| Crystal | Method | Remark | Energy of mixing from Pd and Cu in the Fm-3m structure [meV/atom] |
|---|---|---|---|
| L10 CuPd | r2SCAN | doubtful: it includes the strain energy of another functional's geometry | -135.9 |